Calculations on CsLiHfZrS5 (Cm, #8) with DFT (r2SCAN) yield an electronic dielectric constant of 4.94.

With DFT (r2SCAN), we obtain for PbGa2GeS6 (P1, #1) an electronic dielectric constant of 6.10.

With DFT (r2SCAN), we obtain for BaAl2Si2O8 (P21/c) an electronic dielectric constant of 2.52, a lowest optical phonon frequency at Γ of 66 cm⁻¹ and a highest zone-centre phonon wavenumber with the longitudinal-optical (LO) correction of 1129 cm⁻¹.

With DFT (r2SCAN), we obtain for BiOI (I4/mmm, #139) an electronic dielectric constant of 5.94.

With DFT (r2SCAN), we obtain for ferroelectric KDP (KH2PO4) an electronic dielectric constant of 2.24, a lowest optical phonon frequency at Γ of 95 cm⁻¹, a highest zone-centre phonon wavenumber with the longitudinal-optical (LO) correction of 2645 cm⁻¹ and a mean wavenumber of the polar vibrational modes of 175 cm⁻¹. Experiment gives KH2PO4 (I-42d) an electronic permittivity of 2.28 (single crystal, at 500 nm, in the basal plane, square of index near 500 nm, not long-wavelength limit).

Calculations on rhombohedral CsPbF3 with DFT (r2SCAN) yield an electronic dielectric constant of 2.79, a lowest optical phonon frequency at Γ of 59 cm⁻¹, a highest zone-centre phonon wavenumber with the longitudinal-optical (LO) correction of 410 cm⁻¹ and a mean wavenumber of the polar vibrational modes of 113 cm⁻¹.

With DFT (r2SCAN), we obtain for Sr2YSbO6 (R-3) an electronic dielectric constant of 3.70, a lowest optical phonon frequency at Γ of 38 cm⁻¹, a highest zone-centre phonon wavenumber with the longitudinal-optical (LO) correction of 757 cm⁻¹ and a mean wavenumber of the polar vibrational modes of 108 cm⁻¹.

With DFT (r2SCAN), we obtain for K6PdTe2 (P-6, #174) an electronic dielectric constant of 4.88.

With DFT (r2SCAN), we obtain for KBiO2 (C2/c, #15) an electronic dielectric constant of 3.95, a lowest optical phonon frequency at Γ of 66 cm⁻¹, a highest zone-centre phonon wavenumber with the longitudinal-optical (LO) correction of 590 cm⁻¹, a lowest IR-active phonon frequency of 111 cm⁻¹ and a zero-frequency birefringence of 2.34.

With DFT (r2SCAN), we obtain for Lu2TeS2 (Immm, #71) an electronic dielectric constant of 6.44, a minimum optical vibrational frequency of 41 cm⁻¹ and a maximum phonon frequency ω_max of 342 cm⁻¹.

With DFT (r2SCAN), we obtain for Li2SiF6 (P-31m, #162) an electronic dielectric constant of 2.00, a minimum optical vibrational frequency of 166 cm⁻¹, a highest zone-centre phonon wavenumber with the longitudinal-optical (LO) correction of 843 cm⁻¹ and a dielectric factor 1/ε∞ − 1/ε0 in the Fröhlich coupling of 0.354.

With DFT (r2SCAN), we obtain for SrPbO2 (C2/c, #15) an electronic dielectric constant of 5.37, a minimum optical vibrational frequency of 53 cm⁻¹ and a highest zone-centre phonon wavenumber with the longitudinal-optical (LO) correction of 500 cm⁻¹.

With DFT (r2SCAN), we obtain for IrI2Cl (C2/m, #12) an electronic dielectric constant of 5.99.

With DFT (r2SCAN), we obtain for KAuPo2 (P4/mbm, #127) an electronic dielectric constant of 12.82.

With DFT (PBEsol), we obtain for CuScOS (P4/nmm, #129) an electronic dielectric constant of 8.87, a lowest optical phonon frequency at Γ of 43 cm⁻¹ and a highest zone-centre phonon wavenumber with the longitudinal-optical (LO) correction of 619 cm⁻¹.

Calculations on Pb3Te2I2 (R-3m, #166) with DFT (r2SCAN) yield an electronic dielectric constant of 11.15.

With DFT (r2SCAN), we obtain for Cs3AsO4 (Imm2, #44) an electronic dielectric constant of 2.77, a lowest optical phonon frequency at Γ of 47 cm⁻¹ and a highest zone-centre phonon wavenumber with the longitudinal-optical (LO) correction of 825 cm⁻¹.

With DFT (r2SCAN), we obtain for Ca2ScNbO6 (R3) an electronic dielectric constant of 4.40, a lowest optical phonon frequency at Γ of 161 cm⁻¹, a highest zone-centre phonon wavenumber with the longitudinal-optical (LO) correction of 802 cm⁻¹ and a mean wavenumber of the polar vibrational modes of 235 cm⁻¹.

With DFT (r2SCAN), we obtain for VO(PO4) (P4/n, #85) an electronic dielectric constant of 4.25, a lowest optical phonon frequency at Γ of 125 cm⁻¹ and a highest zone-centre phonon wavenumber with the longitudinal-optical (LO) correction of 1224 cm⁻¹.

Calculations on LiAgBr2 (Pmn21) with DFT (r2SCAN) yield an electronic dielectric constant of 3.26, a lowest optical phonon frequency at Γ of 19 cm⁻¹, a highest zone-centre phonon wavenumber with the longitudinal-optical (LO) correction of 342 cm⁻¹ and a mean wavenumber of the polar vibrational modes of 77 cm⁻¹.

Calculations on anatase TiO2 with DFT (r2SCAN) yield an electronic dielectric constant of 6.01, a minimum optical vibrational frequency of 137 cm⁻¹, a highest zone-centre phonon wavenumber with the longitudinal-optical (LO) correction of 860 cm⁻¹, a maximum principal refractive index n_max of 2.48 and a largest principal value of Z*(Ti) of 6.43 e. Experiment gives it an electronic permittivity of 6.25 (anatase, at 600 nm).

Calculations on Hf3HF11 (Ibam, #72) with DFT (r2SCAN) yield an electronic dielectric constant of 3.22, a minimum optical vibrational frequency of -1004 cm⁻¹, a highest zone-centre phonon wavenumber with the longitudinal-optical (LO) correction of 1075 cm⁻¹, a maximum principal refractive index n_max of 2.06 and a largest principal value of Z*(Hf) of 8.82 e.

Calculations on LiSCN (Pnma, #62) with DFT (r2SCAN) yield an electronic dielectric constant of 3.31.

Calculations on AgCNO (Cmcm) with DFT (r2SCAN) yield an electronic dielectric constant of 4.20.